DFT results

Mg2Cd2Se3Te (space group C2), Sb substituting for Se (site 2 of 2), 1 out of 12 by HISS → calculated E_gap (HOMO-LUMO) 1.135 eV
TlSe-type InGaTe2 (space group I4/mcm), Ni substituting for Ga, 1 in 8 by optPBE-vdW (remark: doubtful: the moment doesn't fit the electron count, so bands are partly filled on this k-mesh) → calculated E_gap (HOMO-LUMO) 0.000 eV